Computed values

We ran r²SCAN+rVV10 on interstitial Au in rhombohedral Bi2Se3 [R-3m] and found that its d_min(Au–Se), q = +1 is 2.46 Å.